Computed values

VMgI4 in P2/m, sheet, 2 layers by r2SCAN+D3(BJ) (remark: doubtful) -> me* 1.38 mₑ
Ba2Ca2SbBiS in I4mm by DFT-r2SCAN -> me* 0.24 mₑ
AuCsSe2S in C2/c by DFT-PBEsol -> me* 0.36 mₑ
NbTaLi6O8 in P-1 by DFT-PBEsol -> me* 1.02 mₑ
InGa2Al3SbP5 in R3 by mBJ -> me* 0.19 mₑ
HgCd5S3Te3 in Cm by DFT-PBEsol (remark: doubtful: the gap is so narrow that the bands may be inverted) -> me* 0.04 mₑ
SnMn2S6 in C2/m by r2SCAN+rVV10 (remark: doubtful) -> me* 0.56 mₑ
TiHfFeLiO6 in R3 by DFT-r2SCAN (remark: doubtful) -> me* 3.26 mₑ
MoW4S6Te4 in Cm, sheet, 1 layer by HSE06+D3(BJ) -> me* 0.60 mₑ
CdAg2SiSeTe3 in Cm by DFT-PBEsol (remark: doubtful: the gap is so narrow that the bands may be inverted) -> me* 0.06 mₑ
Ca10N4SeS3 in P1 by DFT-r2SCAN -> me* 0.37 mₑ
HfS2 in C2/m by HSE06+D3(BJ) (remark: doubtful) -> me* 0.49 mₑ
KRb2Ag3O6 in P2/m by DFT-r2SCAN -> me* 0.79 mₑ
NbS2F2 in P-1 by DFT (LDA) (remark: doubtful) -> me* 2.33 mₑ
NaFeO6I in P312 by HISS -> me* 1.84 mₑ
BiSbIn2O6 in R3 by DFT-PBEsol -> me* 1.27 mₑ
LiSnBr3 in Cmc21 by r2SCAN+rVV10 -> me* 0.79 mₑ
Pd2GeO6 in C2/m by HSE06+D3(BJ) -> me* 0.98 mₑ
InAlZn2N2O2 in Pc by mBEEF -> me* 0.20 mₑ
Al2In3P4Sb in R3m by r2SCAN+D4 -> me* 0.12 mₑ
Ta3KRb2O9 in P3m1 by DFT-r2SCAN -> me* 0.53 mₑ
W3Li4Na2O12 in P-1 by DFT-r2SCAN (remark: doubtful) -> me* 0.95 mₑ
Mg2BrI3 in Pm, sheet, 2 layers by DFT (LDA) (remark: doubtful) -> me* 0.31 mₑ
Hg2CdMg5Se8 in Cm by DFT-PBEsol -> me* 0.09 mₑ
Sr6SeTe5 in C2/m by DFT-r2SCAN (remark: doubtful) -> me* 0.36 mₑ
Mo2SSe2Te in Cm, sheet, 1 layer by rVV10 -> me* 0.66 mₑ
AuFrI2Cl in I4/mmm by DFT-PBEsol -> me* 0.15 mₑ
Hf4Se5S3 in Pm by AK13 -> me* 0.56 mₑ
Ga2TeS in C2/m, sheet, 1 layer by rVV10 -> me* 0.18 mₑ
Tl2MgSiSe4 in I-42m by TASK -> me* 0.34 mₑ
NiSiO3 in C2/c by r2SCAN+rVV10 (remark: doubtful) -> me* 7.73 mₑ
PbCsAs in R3m by r2SCAN+rVV10 -> me* 0.50 mₑ